baddeleyite-type HfO$_2$, W substitutional on Hf next to a La substitutional on Hf (W$_\text{Hf}$–La$_\text{Hf}$), charge 0, spin 1/2, about C1 symmetry, nucleus: W with 7 O at 1.92 to 2.23 Å, part of the defect and with the most spin
functional: PBEsol on HSE06 geometries
remark: transition-metal guests' couplings missed their lab check; the orbital term is left out, and may be large; the isotropic part lacks core polarization
axial ¹⁸³W hyperfine coupling b (A∥ = a + 2b): 31.8 MHz

ZnGaInO$_4$ (P2/m), W substitutional on In next to a Mg substitutional on Zn (W$_\text{In}$–Mg$_\text{Zn}$), Ga and Zn ordered in rows, charge +1, spin 1, on the In site with 6 O at a mean 2.19 Å, about C1 symmetry, nucleus: W with 6 O at 2.02 to 2.12 Å, part of the defect and with the most spin
functional: r2SCAN on HSE06 geometries
remark: transition-metal guests' couplings missed their lab check; sensitive to the k-mesh; rough, as it's sensitive to the k-mesh; the orbital term is left out, and may be large; the isotropic part lacks core polarization; in a test radical the isotropic part was over 25% off the all-electron value
axial ¹⁸³W hyperfine coupling b (A∥ = a + 2b): 14.2 MHz